At the HSE06 level, an Ir-on-Al substitution (IrAl) in α-aluminum oxide (R-3c) (charge +1, spin 1/2, about C3 symmetry, nucleus: Al with 6 O at 1.84 to 1.99 Å, 3.57 Å from the atom with the most spin, mean of 3 alike) shows a ²⁷Al CQ of 2.76 MHz, a nuclear quadrupole coupling asymmetry η of 0.44, a spin density integrated over the atom's Voronoi cell of 0.001 electrons and a p-orbital spin population in the atom's PAW sphere of 0.001 electrons.
At the r2SCAN on HSE06 geometries level, Cd on Ga's site next to Si on Ga's site in wurtzite GaN (P63mc) (charge +1, spin 1/2, about C1 symmetry, nucleus: Ga with 4 N at 1.93 to 1.95 Å, 1.95 Å from the atom with the most spin, the higher in isotropic coupling's size of 2 such) shows a ⁶⁹Ga nuclear quadrupole coupling eQV_zz/h of 10.8 MHz and a spin density integrated over the atom's Voronoi cell of -0.005 electrons.
According to r²SCAN, an O atom (bonded to 4 In; 2.65 Å from the defect) at an O vacancy with one H 4.3 Å away (charge -1; as H on metal; the missing O was bonded to 2 In and 1 Ga; the metals nearest to the vacant site are In at 1.8 Å, In at 2.0 Å, In at 2.2 Å, In at 2.3 Å and In at 3.8 Å) in amorphous In-Ga-O with In:Ga = 2:1 (remark: not checked against measurements; a learned potential made the glass; it may ionize in a larger cell; metals trap two of the electrons, and in HSE06 such forms are almost never as stable as charge +1; without the cell's charged background, about 0.2 eV higher per unit of positive charge; with the core hole its sign may differ) has an initial-state ΔBE(O 1s) vs. the O mean in the defect-free film of -0.20 eV and an O 1s binding energy shift without final-state effects, relative to the same atom in the absence of the defect of 0.28 eV.
At the RPBE ΔSCF on r2SCAN+rVV10 geometries level, a Cl atom (in Cl3Ti; bonded to Ti; one of 3 alike) of the adsorbed product of the step O-H* + TiCl4 → O-TiCl3* + HCl on O-terminated TiN(111) (1 ML of O on the sites of the next N layer, with H on one third of the O atoms) (at a coverage of 1.08/nm²) (remark: not checked against measurements; an idealized termination; the product may have lower forms) shows a Cl 2p3/2 BE shift (after adding the work function of the surface without adsorbates, reference: Cl attached to Ti in TiCl4 vapor) of -4.63 eV.
According to r²SCAN, a B-on-Se substitution (BSe) in cubic zinc(II) selenide (net charge: -1, number of unpaired electrons: 2) has a B off-site displacement Δr of 0.01 Å.
According to r²SCAN, an extra Pd atom in amorphous Ru72B28 (relaxed from the largest voids, mean over sites) (remark: a learned potential made the glass) has a QTAIM charge of Pd at the saddle point of the hop with the smallest migration barrier of -0.22 e, a VB(Pd) at the TS of the lowest-Ea hop of 14.2 Å^3, a Pd magmom at the transition state of the easiest hop of 0 μ_B and a dNN(Pd) at the saddle point of the lowest-barrier hop of 2.15 Å.
According to r²SCAN, an O atom (bonded to 3 Ga; 3.86 Å from the defect) at interstitial H (charge -1; as a hydroxyl; nearest metals Ga at 2.4 Å, Ga at 2.5 Å, Ga at 2.6 Å, Ga at 2.6 Å and In at 2.8 Å) in amorphous In-Ga oxide (In:Ga = 1:2) (remark: such values missed their lab check; a learned potential made the glass; metals trap two of the electrons, and in HSE06 such forms are almost never as stable as charge +1; includes a lasting rearrangement of the glass) has a NQCC C_Q for ¹⁷O of 5.44 MHz and an asymmetry parameter of the nuclear quadrupole interaction of 0.76.
At the r2SCAN+rVV10 level, the (0001) face of low quartz (SiO2), initially adsorbate-free and closed by Si–O–Si linkages, with HBr adsorbed to an areal density of 7.0 nm⁻² (1.44 nm² supercell) (remark: a rebuilt layer, which a real surface needn't reach) shows a conduction band minimum of the slab's upper half relative to vacuum of -1.77 eV.
At the HSE06 ΔSCF on r2SCAN geometries level, an O atom (of a hydroxyl; neighbours Ga at 1.87 Å (which has 4 O), Ga at 1.96 Å (3 O); H at 0.969 Å; 0.97 Å from the defect) at an O vacancy holding two H (charge +2; as one H on metal and a hydroxyl; the missing O was bonded to 2 Ga and 1 Zn; nearest metals Ga at 1.8 Å, Ga at 1.9 Å, Zn at 3.2 Å, Ga at 3.4 Å and Ga at 3.5 Å) in amorphous Ga-Zn-O with Ga:Zn = 2:1 (remark: a learned potential made the glass; without the cell's charged background, about 0.2 eV higher per unit of positive charge) shows an EB(O 1s) − ⟨EB(O 1s, defect-free film)⟩ of 2.01 eV.
According to r2SCAN+rVV10, planar-constrained hexagonal h-GaN with 8.33% of the cations replaced by Li and 16.7% by Ti (zero external stress, random alloy modelled by one Ga36Ti8Li4N48 SQS) has an average effective coordination number of Ga of 3.9, a mean bond length at Ga sites of 1.965 Å, an average effective coordination number of Ti of 4.2, a mean bond length at Ti sites of 1.970 Å, an average effective coordination number of Li of 4.3 and a mean bond length at Li sites of 2.073 Å.
According to r²SCAN, a Cu-on-Zn substitution (CuZn) in Zn4SeS3 (P-43m) (atomically ordered alloy) (remark: this charge state isn't settled) has a Q_Bader(Cu), q = +1 of 0.72 e.
According to ωB97M-V with measured sublimation enthalpies and rev-vdW-DF2's formation energy of the solid, the reaction 3 Al(CH3CH(CH2)CH3)3(g) + Ni(CH2CHCH2)Cp(g) → NiAl(s) + Al(CH3CH(CH2)CH3)2Cp(g) + Al(CH3CH(CH2)CH3)2(CH2CHCH2)(g) + 5 CH3C(CH2)CH3(g) + 5/2 H2(g) (remark: this method missed its lab check) has a ΔH_rxn(298 K) of 0.62 eV.